When the Fe-Co-Pd-Rh compound FeCoPdRh (No. 47) is calculated with LDA, the N(E) within ~0.2 eV of E$_F$ is 1.179 states/eV per atom, the average Fermi velocity is 2.912 10⁵ m/s, the spin polarisation in the vicinity of the Fermi level is -9.98 % and the maximum spin magnetic moment on a single atom is 2.776 μB. We ran PBE on Ge1 Ni8 Si7 (No. 8) and found that its lattice parameter along the a axis is 11.30 Å, its b-axis length is 6.720 Å, its unit-cell edge length c is 5.228 Å, its ρ$_{calc}$ is 6.178 g cm⁻³, its avg. NN distance r$_{NN}$ is 2.296 Å and its β (conventional cell) is 90.06 degrees. We ran rev-vdW-DF2 on Br4 Ge1 (No. 215) (biaxial ε$_∥$ = +3%, (001) plane) (remark: doubtful) and found that its hole conductivity effective mass (directional harmonic mean) is 2.444 m_e. When YSc2N3 (P-3m1) (-0.5% biaxial strain in the (0001) plane) is calculated with PBEsol, the lattice parameter along the a axis is 3.240 Å, the unit-cell edge length c is 15.99 Å, the ρ$_{calc}$ is 5.046 g cm⁻³, the avg. NN distance r$_{NN}$ is 2.281 Å, the shortest Y–X distance (X in the first shell) is 2.361 Å and the d$_{max}$ from Y to its first coordination shell is 2.361 Å. When Hf6C5 (C2/m) is calculated with PET-OMat-S (machine-learned potential), the frequency of the lowest Γ-point optical mode (negative values denote imaginary frequencies) is 135.0 1/cm. We ran MACE-MPA-0 (machine-learned potential) on lead titanium zirconium oxide (Pb$_3$TiZr$_2$O$_9$) (No. 65) and found that its volume is 14.2 Å³/atom. We ran PBEsol on zirconium titanium silicide (ZrTi$_3$Si$_4$) (No. 6) (-3.6% [100] uniaxial strain) and found that its d$_{max}$ from Ti to its first coordination shell is 2.798 Å and its avg. transverse strain ε$_T$ is 0.927 %. When F1 H1 Sc1 (No. 216) is calculated with rSCAN, the N(E) within ~0.2 eV of E$_F$ is 0.576 states/eV per atom and the average Fermi velocity is 3.004 10⁵ m/s. When Cr4ZnSiC2 (P-6m2) is calculated with SevenNet-l3i5 (machine-learned potential), the incompressibility is 183 GPa. When a sheet of HfSnSSe3 (-1.5% biaxial strain in its plane) is calculated with r2SCAN, the strain energy is 5.435 meV/atom and the mean in-plane 2D stress (positive = tensile) is -1.359 N/m. We ran PET-OMat-S (machine-learned potential) on Cu1 Mg1 O2 (Pmc2₁, No. 26) and found that its frequency of the lowest Γ-point optical mode (negative values denote imaginary frequencies) is 105.6 1/cm. We ran LDA (VWN) on scandium indium oxide (ScInO$_3$) (No. 161) and found that its theoretical band-gap energy is 2.83 eV.